Calculated properties

crystal  method  remark  hole barrier from the film into the substrate [eV]  electron barrier from the substrate into the film [eV]
gallium(II) sulfide (0001)/tetragonal hafnium oxide (101) junction  r2SCAN+rVV10 with HSE06 band edges  -  1.55  -2.47
zinc fluoride (101)/monoclinic gallium oxide (100) junction  r2SCAN+rVV10 with HSE06 band edges  -  -0.794  1.19
strontium oxide (100)/gallium germanium telluride (0001) junction  r2SCAN+rVV10 with HSE06 band edges  -  -0.238  3.73
terbium nitride (100)/Rb2PtS2 (001) junction  r2SCAN+rVV10 with HSE06 band edges  4f levels left out  0.179  -1.50
SrMg2As2 (0001)/lanthanum zirconate (110) junction  r2SCAN+rVV10 with HSE06 band edges  -  3.49  -0.199
Fm-3m NaI(100) on F-43m ScNiBi(100)  r2SCAN+rVV10 with HSE06 band edges  -  -3.96  0.306
zirconium silicate (110)/barium antimonate (11-20) junction  r2SCAN+rVV10 with HSE06 band edges  -  -0.301  1.32
aluminum fluoride (0001)/zinc hexafluorostannate (01-12) junction, fit 2  r2SCAN+rVV10 with HSE06 band edges  -  -1.52  2.90
barium selenide (100)/barium trisulfide (100) junction, fit 2  r2SCAN+rVV10 with HSE06 band edges  -  0.398  0.614
lead iodide (0001) [4H polytype]/CaCd2Sb2 (0001) junction  r2SCAN+rVV10 with HSE06 band edges  -  -2.84  -1.22
barium orthostannate (001)/SrSi6N8 (100) junction  r2SCAN+rVV10 with HSE06 band edges  -  -0.265  -0.285
strontium fluoride (110)/cuprous oxide (110) junction  r2SCAN+rVV10 with HSE06 band edges  -  -5.17  1.95
hexagonal boron nitride (0001)/calcium orthostannate (010) junction  r2SCAN+rVV10 with HSE06 band edges  -  1.05  2.09
strontium fluoride (110)/silver aluminum selenide (101) junction  r2SCAN+rVV10 with HSE06 band edges  -  -3.83  2.93
P-43m Cu3NbS4(100) on Cmce Bi2TeO6(010)  r2SCAN+rVV10 with HSE06 band edges  -  1.31  0.922
rhombohedral gallium oxide (0001)/Ca2AsI (0001) junction  r2SCAN+rVV10 with HSE06 band edges  -  -2.08  0.446